Computed values

CoIr6Al (space group P4/mmm), (112) surface by r2SCAN => ΔE_ads of undissociated H2O at the r²SCAN level -0.54 eV
Th3Ni8Ge8 (thorium nickel germanide) (space group I4/mmm, tetragonal), (001) facet by r2SCAN => ΔE_ads of undissociated H2O at the r²SCAN level -0.18 eV
Zr13Hg6N8 (space group P-3m1), (0001) surface by r2SCAN => ΔE_ads of undissociated H2O at the r²SCAN level -0.27 eV
Hf4TlGaPbN2(010) surface (space group Pmn21, orthorhombic) by r2SCAN => ΔE_ads of undissociated H2O at the r²SCAN level -0.24 eV
cubic Ni4N(100) surface by r2SCAN => ΔE_ads of undissociated H2O at the r²SCAN level -0.74 eV
Co-Ni-Pt compound Co5Ni3Pt7 (space group Cmmm, orthorhombic), (010) facet by r2SCAN => ΔE_ads of undissociated H2O at the r²SCAN level -0.29 eV
Ti2Se3S(01-12) surface (space group R-3m, rhombohedral) by r2SCAN => ΔE_ads of undissociated H2O at the r²SCAN level -0.75 eV
Ir-Cd compound IrCd4 (space group Im-3m, cubic), (110) facet by r2SCAN => ΔE_ads of undissociated H2O at the r²SCAN level -0.31 eV
Fe7Ni16B6 (space group F-43m), (111) surface by r2SCAN => ΔE_ads of undissociated H2O at the r²SCAN level -0.75 eV
Ti-Co-Ga compound Ti3Co4Ga (space group R-3m, rhombohedral), (11-20) facet by r2SCAN => ΔE_ads of undissociated H2O at the r²SCAN level -0.93 eV
ScPdB3 (scandium palladium boride) (space group Cmcm, orthorhombic), (010) facet by r2SCAN => ΔE_ads of undissociated H2O at the r²SCAN level -0.45 eV